First-principles data

A neutral Zn vacancy (site 5 of 5) in Zn5S3Se2 (Cm) (30-atom cell) was studied in DFT-PBE, where its mean outward shift of the defect site's first shell of neighbours equals 0.023 Å and its largest shift of a host atom equals 0.109 Å.
Within DFT-PBE, neutral antisite In on the Al sublattice (site 1 of 2) in InGaAl₂O₆ (No. 146) (simulation box of 40 atoms) is found to have a mean outward shift of the defect site's first shell of neighbours of 0.169 Å and a largest shift of a host atom of 0.230 Å.
Within DFT-PBE, a neutral Cd vacancy (site 2 of 3) in MgCd₃HgTe₅ (No. 44) (simulation box of 30 atoms) is found to have a mean outward shift of the defect site's first shell of neighbours of -0.171 Å and a largest shift of a host atom of 0.178 Å.
A neutral Fe vacancy (site 2 of 3) in InFe₃O₆ (No. 146) (simulation box of 40 atoms) was studied in DFT-PBEsol, where its mean outward shift of the defect site's first shell of neighbours equals 0.124 Å and its largest shift of a host atom equals 0.139 Å.
Within DFT-PBE, a neutral Te vacancy (next to 1 Cd and 3 Zn) in CdZnTe₂ (No. 156) (simulation box of 36 atoms) is found to have a mean outward shift of the defect site's first shell of neighbours of -0.048 Å and a largest shift of a host atom of 1.430 Å.
Within DFT-PBE, a neutral Sn-on-Si antisite (site 1 of 2) in Sn3GeSi2N8 (Pm) (28-atom cell) is found to have a mean outward shift of the defect site's first shell of neighbours of 0.221 Å and a largest shift of a host atom of 0.352 Å.
A neutral C vacancy in ZrNbCN (No. 123) (simulation box of 32 atoms) was studied in DFT-PBE, where its mean outward shift of the defect site's first shell of neighbours equals 0.076 Å and its largest shift of a host atom equals 0.133 Å.
Within DFT-PBE, neutral antisite Nb on the Ta sublattice (site 1 of 2) in VTa₂NbO₈ (No. 35) (simulation box of 24 atoms) is found to have a mean outward shift of the defect site's first shell of neighbours of 0.009 Å and a largest shift of a host atom of 0.072 Å.
Within DFT-r2SCAN, a neutral N vacancy in Al₆PN₂As₃ (No. 157) (simulation box of 36 atoms) is found to have a mean outward shift of the defect site's first shell of neighbours of 0.039 Å and a largest shift of a host atom of 0.528 Å.
Within DFT-PBEsol, a neutral Co vacancy in B2 cobalt monoaluminide (simulation box of 32 atoms) is found to have a mean outward shift of the defect site's first shell of neighbours of -0.063 Å and a largest shift of a host atom of 0.063 Å.
Neutral antisite Te on the Sn sublattice in SnBiSbTe₄ (No. 12) (simulation box of 42 atoms) was studied in rVV10, where its mean outward shift of the defect site's first shell of neighbours equals 0.018 Å and its largest shift of a host atom equals 0.263 Å.
A neutral C-on-Ge antisite (site 3 of 7) in Ge7C (P3m1) (32-atom cell) was studied in DFT-r2SCAN, where its mean outward shift of the defect site's first shell of neighbours equals -0.293 Å and its largest shift of a host atom equals 0.379 Å.
A neutral S vacancy (site 3 of 6) in Cd₅ZnS₆ (No. 156) (simulation box of 48 atoms) was studied in DFT-r2SCAN, where its mean outward shift of the defect site's first shell of neighbours equals -0.275 Å and its largest shift of a host atom equals 0.471 Å.
Neutral antisite Al on the Ga sublattice in GaAl₃As₄ (No. 38) (simulation box of 64 atoms) was studied in DFT-r2SCAN, where its mean outward shift of the defect site's first shell of neighbours equals -0.002 Å and its largest shift of a host atom equals 0.003 Å.
A neutral F vacancy in matlockite-type BaFI (No. 129) (simulation box of 24 atoms) was studied in DFT-PBEsol, where its mean outward shift of the defect site's first shell of neighbours equals 0.052 Å and its largest shift of a host atom equals 0.053 Å.
A neutral Ge vacancy in Mg₂SnGeO₆ (No. 146) (simulation box of 40 atoms) was studied in DFT-PBEsol, where its mean outward shift of the defect site's first shell of neighbours equals 0.232 Å and its largest shift of a host atom equals 0.282 Å.